[HSE06 on r2SCAN geometries] In-Ga-Zn oxide (amorphous, 1:1:2 metal atomic ratio), O atom (neighbours Zn at 1.95 Å (which has 4 O), Zn at 1.99 Å (4 O), In at 2.18 Å (5 O), In at 2.40 Å (5 O); 2.5 Å from the defect) at interstitial H (charge 0; as H on metal; nearest metals Zn at 1.7 Å, Zn at 1.7 Å, Ga at 2.7 Å, Zn at 3.1 Å and In at 3.2 Å) (remark: a learned potential made the glass; the structure isn't a minimum in HSE06; this form is never the stable one in HSE06): ¹⁷O isotropic hfcc = -21.9 MHz, principal ¹⁷O hyperfine coupling constant of smallest magnitude = -3.8 MHz, principal ¹⁷O hyperfine coupling constant of intermediate magnitude = -4.2 MHz, principal ¹⁷O HFCC (largest in magnitude) = -57.6 MHz
[PBE0-D3(BJ)] gas-phase reaction HfCl4(PMe3) → HfCl4 + PMe3 (remark: not checked against measurements): bond strength as the dissociation enthalpy at T = 298 K = 106.3 kJ mol⁻¹, reaction entropy at 298 K and 1 bar = 158 J/(mol K)
[scalar-relativistic r2SCAN] isolated neutral Si–Ca atom pair, lowest of the calculated electronic states: energy of the HOMO with the atoms 1 Å apart = -3.30 eV, energy of the HOMO with the atoms 1.1 Å apart = -3.42 eV, energy of the HOMO with the atoms 1.2 Å apart = -3.53 eV, energy of the HOMO with the atoms 1.3 Å apart = -3.59 eV, energy of the HOMO with the atoms 1.4 Å apart = -3.58 eV, energy of the HOMO with the atoms 1.5 Å apart = -3.53 eV
[r2SCAN + T-matrix and Boltzmann transport] 4H-SiC, W interstitial, polytype 4H, charge state 0, directional avg. (remark: this method missed its lab check; rough, as it's largely extrapolated to long waves): κ_L at 300 K with 1 × 10²¹ defects/cm³ = 30.5 W m-1 K-1
[rev-vdW-DF2] Si-terminated IrSi(011) with one Si atom in the surface plane replaced by Sn, c > a > b cell setting: h_Sn above the clean-surface top atomic plane = 0.68 angstrom, off-centre displacement of the tin atom = 0.69 angstrom, Sn–Ir NN distance = 2.72 angstrom, Sn–Si NN distance = 2.93 angstrom, net Bader charge of Sn = 0.60 e, maximum host-atom displacement = 0.23 angstrom
[harmonic transition-state theory on optB88-vdW//rev-vdW-DF2] reaction Mo((CH3)3CN)2(N(CH3)2)2* → Mo((CH3)3CN)2(CH3NCH2)(N(CH3)2)* + H* on Mo(110) precovered with 3.4 N(CH3)2 per nm², slab area 1.75 × 10⁻¹⁴ cm² per cell (remark: the same calculation in rev-vdW-DF2 missed its lab check on clean surfaces' barriers; the layer rearranges into a higher form than its reference, and a lower one may exist; may be too fast, as any rise to the separated fragments isn't counted): log10 k_fwd (s⁻¹) at 200 °C = -7.3, log10 k_fwd (s⁻¹) at 300 °C = -5.1, log10 k_fwd (s⁻¹) at 400 °C = -3.6, log10 γ (reaction probability per gas-phase collision with the surface, no blocking by the layer, 300 °C) = -16.8
[PBEsol ΔSCF on r2SCAN+rVV10 geometries] Ru(0001)-p(2×2)-O (θ = 1/4, hcp sites), Si atom (in Cl2Si; bonded to 2 Cl, and to O and Ru of the surface) of reacted SiCl4 (split into Cl2Si (on O and Ru) and 2 × Cl (on Ru)), at a coverage of 0.99/nm² (remark: its lab check passed, but had no case like this; other products may be lower): binding energy E_b of the silicon 2p3/2 level with respect to the Fermi energy after calibration to one experimental line = 100.81 eV
[r2SCAN-D4//ωB97X-D3(BJ)] gas-phase dissociative electron attachment e⁻ + SiMeF → SiF + CH3⁻ (remark: not checked against measurements): minimum energy thermochemically required for the reaction at 0 K = 3.12 eV
[DFT (PBEsol)] non-crystalline Mo30Si45O25, generated by melt quenching (remark: its elements have begun to separate, so it may depend on the cell's size; a learned potential made the glass): electronic density of states at the Fermi energy = 0.34 states/(eV atom)
[HSE06 hybrid DFT] Si dangling bond (backed by one Ge, one O and one Si) with added CH3 near the interface of HfO2/SiO2 on Si0.75Ge0.25(001) strained to Si, 0.6 Å beneath interface 1 in Si0.75Ge0.25, upper (001) Si0.75Ge0.25–SiO2 interface (remark: one site in one model): net magnetic moment (spin only) in charge state 0 = 0.00 μ_B
[one-shot HSE06 on r2SCAN+rVV10 orbitals and geometries] isolated slab with 8 metal-atom layers built from bulk P42/nmc HfO2 in the (100) orientation, Miller indices based on a 3.6 × 3.6 × 5.2 Å unit cell, replacement of 3 O with 2 N, 1 such per 37 Å² cell on each surface (remark: this method missed its lab check; it may have no barrier to the lower form; only metastable; the k-mesh can miss a band edge): IP (bulk VBM, average of both sides) = 7.15 eV
[r2SCAN ΔSCF on r2SCAN+rVV10 geometries] bare Ge(100) in the p(2×2) buckled-dimer reconstruction, N atom (bonded to 2 C and Si, and to Ge of the surface) of intact adsorbed SiMe3(NMe2), at a coverage of 0.78/nm² (remark: not checked against measurements): E_B(N 1s) − E_B(N 1s of N bonded to 2 C and one Si in SiMe3(NMe2) gas) = 0.89 eV, N 1s core-electron binding-energy shift excluding final-state relaxation, relative to N coordinated by 2 C and Si in gas-phase SiMe₃(NMe₂) = 3.24 eV, electronic relaxation component of the N 1s core-electron binding energy (CEBE) shift from N coordinated by 2 C and one Si in gas-phase N,N-dimethyltrimethylsilylamine = -2.35 eV
[r2SCAN+rVV10//rev-vdW-DF2] NH2* on Si-terminated tetragonal MoSi2(112), slab area 1.24 × 10⁻¹⁴ cm² per cell (remark: not checked against measurements; the surface itself rearranges): mean formation energy per adsorbate at 4.8 per nm², against NH3(g) and H2(g) = -0.93 eV, mean formation energy per adsorbate at 6.5 per nm², against NH3(g) and H2(g) = -0.89 eV, mean formation energy per adsorbate at 8.1 per nm², against NH3(g) and H2(g) = -0.82 eV, mean formation energy per adsorbate at 9.7 per nm², against NH3(g) and H2(g) = -0.72 eV, mean formation energy per adsorbate at 12.9 per nm², against NH3(g) and H2(g) = -0.54 eV, mean formation energy per adsorbate at 13.7 per nm², against NH3(g) and H2(g) = -0.48 eV
[PBE0-D3(BJ)//ωB97X-D3(BJ)] the gas-phase dissociative electron attachment e⁻ + HfHF2 → HfF2 + H⁻ (remark: not checked against measurements; the spin-orbit correction may lower a closed shell slightly too much): minimum energy thermochemically required for the reaction at 0 K = 2.46 eV
[ωB97M-V//r2SCAN+rVV10] α-cristobalite SiO2(101) with single silanols (one OH per surface Si) at 4.9 per nm², reaction O-Hf(OEt)3* → O-HfH(OEt)2* + MeCH=O (β-hydride elimination; following O-H* + Hf(OEt)4 → O-Hf(OEt)3* + EtOH; the grafted Hf is bonded to one O and one OH of the surface), slab model with a 1.63 nm² lateral cell (remark: not checked against measurements; the saddle may be that of another motion): activation energy = 2.01 eV, E_b,rev referenced to the adsorbed products = 0.12 eV, ΔE‡_overall, largest rise from any state to a subsequent one, desorption step included = 2.78 eV
[CCSD(T)//ωB97X-D3(BJ)] SiCl3(O2CH) → SiCl3 + O2CH (gas phase) (remark: not checked against measurements): energy required to break the bond at T = 0 K = 5.21 eV